Calculated properties

ordered SiSbTe2.5Se0.5 in #1 | optB86b-vdW | ΔE_mix vs. R-3 SiSbTe3 and R-3 SiSbSe3: 3.072 meV per atom